Calculated properties

Within r²SCAN, the Ge_Rh defect in RhSi (space group Pnma) (Δμ_i ≤ 0 and vacancy E_f ≥ 0 as the only bounds on the rich limits, no limits from other compounds) (remark: not checked against measurements) is found to have a heat of solution of bulk germanium at the Rh-rich limit of 3.33 eV and a heat of solution of bulk germanium at the Si-rich limit of 1.64 eV.
Within r2SCAN+rVV10 on r2SCAN geometries, interstitial Ni in a-SiOₓ with stoichiometry parameter x = 1.75 (charge state 0, averaged over the lowest-energy site in each cell) (remark: not checked against measurements; the glass is a bond-switching model) is found to have a solution energy referenced to bulk Ni of 2.10 eV and a formation energy with μ_Ni set to the energy of an isolated Ni atom of -2.75 eV.
Within PBEsol on r2SCAN geometries, the Y_Si defect in CoSi2 (space group Fm-3m) (Δμ_i ≤ 0 and vacancy E_f ≥ 0 as the only bounds on the rich limits, no limits from other compounds) (remark: not checked against measurements) is found to have a heat of solution of bulk yttrium at the Co-rich limit of 1.27 eV and a heat of solution of bulk yttrium at the Si-rich limit of 2.13 eV.
Within PBEsol on rescaled r2SCAN geometries, the V_Mo–B complex in Mo3Si (space group Pm-3n) (B coordinated by 2 Si and 6 Mo, vacancy formation energy included, B referenced to α-rhombohedral boron and removed Mo to elemental Mo) (remark: not checked against measurements) is found to have a solution energy without ZPE correction of 2.26 eV.